DFT results

When the (10-10) surface of PdTe2 (P-3m1) is calculated with r2SCAN+rVV10, the surface energy is 0.6 J/m^2.

We ran r2SCAN+rVV10 on the (0001) facet of MgAl10O16 (R3m, #160) and found that its surface energy is 1.5 J/m^2.

We ran DFT (PBEsol) on the (101) facet of La3Si (P42/n, #86) and found that its surface energy is 0.9 J/m^2.

When the (010) facet of ZnNiSi2O6 (C2/c, #15) is calculated with r2SCAN meta-GGA, the surface energy is 0.9 J/m^2.

We ran r2SCAN meta-GGA on the (001) surface of Nb2C (Pnma) and found that its surface energy is 3.2 J/m^2.

We ran r2SCAN meta-GGA on the (201) facet of Sm2BeGa2O7 (P-421m, #113) and found that its surface energy is 1.4 J/m^2.

We ran r2SCAN+U+rVV10 on the (10-10) surface of Cs3Mo2Cl9 (P63/mmc) and found that its surface energy is 0.2 J/m^2.

We ran r2SCAN meta-GGA on the (011) facet of Sm3SbO7 (Cmcm, #63) and found that its surface energy is 1.0 J/m^2.

When the (10-2) facet of Na3GaS3 (P21/c, #14) (alternative termination) is calculated with r2SCAN meta-GGA, the surface energy is 0.4 J/m^2.

When the (110) facet of Ag2InGaTe2Se2 (C2, #5) is calculated with r2SCAN meta-GGA, the surface energy is 0.3 J/m^2.

We ran r2SCAN meta-GGA on the (110) facet of HgRh2S4 (Fd-3m, #227) (remark: may be polar) and found that its surface energy is 1.0 J/m^2.

When the (11-21) facet of AlB2-type YB2 (P6/mmm, #191) is calculated with r2SCAN meta-GGA, the surface energy is 1.9 J/m^2.

We ran r2SCAN meta-GGA on the (100) surface of ZnZrN2 (Pna21) and found that its surface energy is 1.6 J/m^2.

When the (100) facet of BaMg2O3 (Cmc21, #36) is calculated with r2SCAN meta-GGA, the surface energy is 0.9 J/m^2.

We ran r2SCAN+rVV10 on the (332) facet of CuAl2-type Zr2Ni (spin-unpolarized) and found that its surface energy is 2.2 J/m^2.

When the (0001) facet of La6WO12 (R-3, #148) is calculated with r2SCAN+rVV10, the surface energy is 0.9 J/m^2.